First-principles data

## FePt2Ni2 (R3m), (11-20) surface, 5.3 Å film
r2SCAN meta-GGA results
density of states within about 0.2 eV of the Fermi energy: 0.735 states/eV per atom
spin polarisation of the electronic states near the Fermi level: -51.28 %
maximum spin magnetic moment on a single atom: 3.265 μB